According to r²SCAN, S on the Cl site (S_Cl) in a sheet of ordered VCl1.5Br1.5 (doped with 8.33% sulfur) has a total spin magnetic moment of the cell of 15 μB and a maximum atom-resolved spin moment of 1.756 μB.

At the PBE+D3(BJ) level, a neutral vacancy on the S sublattice (VS) (site 1 of 8) in HfSn3S8 in Cm, #8 (supercell size: 24 atoms) (remark: doubtful) shows a total spin magnetic moment of the cell of 0.217 μB and a maximum atom-resolved spin moment of 0.031 μB.

According to GGA-PBE, a neutral vacancy on the Zn sublattice (VZn) (site 2 of 5) in MgZn5Te6 in P1, #1 (supercell size: 24 atoms) (remark: doubtful: the moment doesn't fit the electron count, so bands are partly filled on this k-mesh) has a total spin magnetic moment of the cell of 0.561 μB and a maximum atom-resolved spin moment of 0.134 μB.

At the GGA-PBE level, C substituting for N (next to 3 Ge) in Sn3Ge3N8 in R3 (1 in 16) shows a total spin magnetic moment of the cell of 1 μB and a maximum atom-resolved spin moment of 0.236 μB.

At the HSE level, a neutral vacancy on the Mo sublattice (VMo) (next to 6 S) in MoSSe in P-6m2, #187 (24-atom supercell at +0.8% (0001) epitaxial strain) (remark: doubtful: the moment doesn't fit the electron count, so bands are partly filled on this k-mesh) shows a total spin magnetic moment of the cell of 1.5 μB and a maximum atom-resolved spin moment of 0.190 μB.

At the GGA-PBEsol level, Mn on the Cr site (MnCr) in CrFeO3 in R32, #155 (1 out of 8) shows a total spin magnetic moment of the cell of 1 μB and a maximum atom-resolved spin moment of 3.361 μB.

According to r²SCAN, a neutral vacancy on the In sublattice (VIn) in ordered In0.5Ga0.5P in P3m1, #156 (supercell size: 36 atoms) (remark: doubtful) has a total spin magnetic moment of the cell of 0.250 μB and a maximum atom-resolved spin moment of 0.071 μB.

At the GGA-PBEsol level, a neutral vacancy on the N sublattice (VN) (next to 3 Al and 1 Ga) in ScGaAl2N4 in Pm, #6 (supercell size: 32 atoms) (remark: doubtful) shows a total spin magnetic moment of the cell of 0.406 μB and a maximum atom-resolved spin moment of 0.036 μB.

According to GGA-PBEsol, a neutral vacancy on the As sublattice (VAs) in Al3As2Sb in I-4m2, #119 (supercell size: 30 atoms) (remark: doubtful: the moment doesn't fit the electron count, so bands are partly filled on this k-mesh) has a total spin magnetic moment of the cell of 0.873 μB and a maximum atom-resolved spin moment of 0.027 μB.

At the PBEsol+D3(BJ) level, C substituting for N (next to 3 Al and 1 Ga) in GaAlN2 in Pmn21 (1 in 16) shows a total spin magnetic moment of the cell of 1 μB and a maximum atom-resolved spin moment of 0.406 μB.

At the GGA-PBEsol level, Sn on the P site (SnP) in β-chromium phosphate in Cmcm, #63 (doped with 25% tin) (remark: not the ground state) shows a total spin magnetic moment of the cell of 11 μB and a maximum atom-resolved spin moment of 2.722 μB.

According to LAK, Al on the Ge site (AlGe) in β-germanium nitride (doped with 16.7% aluminum) (remark: doubtful) has a total spin magnetic moment of the cell of 0.000 μB and a maximum atom-resolved spin moment of 0.000 μB.